Ga7Zn [Fm-3m] by HSE12 (remark: without LO-TO splitting) → ω_max(Γ) 165 cm-1
CGe11 [P3m1] by DFT-HSE06 → average DOS within approximately ±0.4 eV of the Fermi level 0.056 states/eV per atom
NbPdRh2 [P4/mmm] by DFT-r2SCAN → density 11.44 g/cm^3, nearest-neighbor distance averaged over all atoms 2.733 Å, a-axis length 3.940 Å, lattice constant c 3.790 Å, mean distance between the niobium site and the 12 closest atoms 2.751 Å
Ge2O8SnZn2 [C2/m] by N12-SX (remark: doubtful: it includes the strain energy of another functional's geometry) → alloy formation enthalpy from the C2/m parent compounds Zn2Ge3O8 and Zn2Sn3O8 30.23 meV/atom
B2Nb4SnTe [P-6m2] by MACE-MPA-0 (machine-learned potential) → bulk elastic modulus 170 GPa
Al2GaP2Sb [I-4m2], (001) biaxial strain, ε = +2% by DFT-r2SCAN → E(ε) − E(0) 6.629 meV/atom, average in-plane normal stress (+ tensile, − compressive) 2.265 GPa
Nb2Ni3Co [R-3m], at 2.5 GPa by PET-MAD-S 1.6 (machine-learned potential) → atomic volume 12 Å^3/atom
ZrNbRu2 [Fm-3m] by DFT-r2SCAN → a-axis length 6.411 Å, density 9.737 g/cm^3, nearest-neighbor distance averaged over all atoms 2.776 Å